Simulation summary

r²SCAN run on monoclinic ordered In0.125Al0.875N (Cm), Au substitutional on In (Au_In), an ordered alloy (remark: the spin is unsure) finished: Au local moment for q = +1 (PAW sphere) = 0.73 Bohr magnetons, Au local moment for q = 0 (PAW sphere) = 0.53 Bohr magnetons, Au local moment for q = -1 (PAW sphere) = 0.29 Bohr magnetons